DFT results

When a Si atom (bonded to 2 H and 2 N, and to 2 Cu of the surface) of intact adsorbed SiH2(NHtBu)2 on bare Cu(111) slab (coverage 0.67 per nm²) is calculated with PBEsol ΔSCF on r²SCAN+rVV10 geometries (remark: not checked against measurements), the core-level Si 2p3/2 binding-energy shift (relative to Si bonded to 2 H and 2 N in gaseous SiH2(NHtBu)2, after adding the adsorbate-free surface's work function) is -0.46 eV.